Simulation summary

GFN1-xTB (tight binding) predicts that SnPb3Te4 [C2/m] (ε_biax = -1% in the (001) plane) has an energy relative to the unstrained cell of 2.399 meV/atom and a mean in-plane stress, positive in tension of -1.212 GPa.
BEEF-vdW predicts that Ba2ZnSeO6 [Fm-3m] (-1.2% uniaxial strain along [001]) has an energy relative to the unstrained cell of 0.206 meV/atom and a uniaxial stress, positive in tension of -0.428 GPa.
PET-OMat-S (machine-learned potential) gives Co7Rh [P-6m2] (ε_biax = -2.4% in the (11-20) plane) an energy relative to the unstrained cell of 11.07 meV/atom and a mean in-plane stress, positive in tension of -4.781 GPa.
r²SCAN gives Cr6V7 [R-3m] (under biaxial strain of +4.5% in the (0001) plane, other dimensions fixed) an energy relative to the unstrained cell of 73.23 meV/atom and a mean in-plane stress, positive in tension of 18.97 GPa.